At the DFT-HSE06 level, Sb2Te2O7 (#12) shows a mean atomic volume of 17.6 Å³ per atom.